Simulation summary

HfSnPt2Se8 (hafnium tin platinum selenide) (space group P2/m), vanadium on the Hf site, 1 of 4 replaced | HSE06+D3(BJ) (remark: doubtful) | net spin magnetisation per cell: 1 μB
ZnAg5Nb2S8 (zinc silver niobium sulfide) (space group P1), near pair | r²SCAN+D3(BJ)-ATM | net spin magnetisation per cell: 2 μB | largest atomic spin magnetic moment: 0.500 μB
CaTlTeI, S_I defect in a sheet, 1 of 9 replaced | PBEsol | net spin magnetisation per cell: 1 μB | largest atomic spin magnetic moment: 0.282 μB
Sc4Pd2AuIn (space group R-3m), Co substituting for Pd, 1 in 8 | PBEsol (remark: doubtful) | net spin magnetisation per cell: 0.052 μB
BaCu2O2 (barium copper oxide) (space group I41/amd), Co_Cu defect, 1 of 12 replaced | mBEEF | net spin magnetisation per cell: 2.001 μB | largest atomic spin magnetic moment: 1.900 μB
thortveitite-type Y2Si2O7, Au_Si defect, 1 of 6 replaced | PBEsol | net spin magnetisation per cell: 1 μB | largest atomic spin magnetic moment: 0.394 μB
In5Ga2P4As3 (space group Cm), V_As (q = 0) defect (site 3 of 3), 42-atom simulation cell | mBEEF (remark: doubtful: the moment doesn't fit the electron count, so bands are partly filled on this k-mesh) | net spin magnetisation per cell: 0.873 μB | largest atomic spin magnetic moment: 0.110 μB
CuAlF6 (copper aluminum fluoride) (space group R-3), V_Al (q = 0) defect, 32-atom simulation cell | PBEsol | net spin magnetisation per cell: 5 μB | largest atomic spin magnetic moment: 1.097 μB
Tl2ZrBr6 (thallium zirconium bromide) (space group C2/m), Cd_Tl defect, 1 of 8 replaced | r2SCAN | net spin magnetisation per cell: 1 μB | largest atomic spin magnetic moment: 0.444 μB
wolframite-type ScTaO4, Ag_Sc defect, doped with 12.5% silver | r2SCAN | net spin magnetisation per cell: 2 μB | largest atomic spin magnetic moment: 0.810 μB
MgCd5S4Te2 (space group P3m1), Sb substituting for Te (next to 4 Cd), 1 in 8 | HSE06 (remark: doubtful) | net spin magnetisation per cell: 0.000 μB | largest atomic spin magnetic moment: 0.000 μB
rhombohedral ScCuO2, Ta_Cu defect, 1 of 7 replaced | PBEsol | net spin magnetisation per cell: 2 μB | largest atomic spin magnetic moment: 0.461 μB
Ga2GeO5 (space group Pnnm), C_Ga defect (5-fold site), 1 of 8 replaced | TASK (remark: doubtful) | net spin magnetisation per cell: 0.500 μB | largest atomic spin magnetic moment: 0.200 μB
Ti3FePd12 intermetallic (space group P-6m2), V_Ti (q = 0) defect (site 1 of 2), 48-atom simulation cell | MS0 (remark: doubtful) | net spin magnetisation per cell: 14.48 μB
In3Ga3S2Se4 (space group P3m1), Cl_Se defect (site 1 of 4), 1 of 12 replaced | rVV10 (remark: doubtful) | net spin magnetisation per cell: 0.320 μB | largest atomic spin magnetic moment: 0.033 μB
Mo3VTe8 (molybdenum vanadium telluride) (space group P-6m2), Vac_Te (q = 0) defect (site 3 of 4), 36-atom simulation cell | rVV10 | net spin magnetisation per cell: 4.97 μB | largest atomic spin magnetic moment: 1.014 μB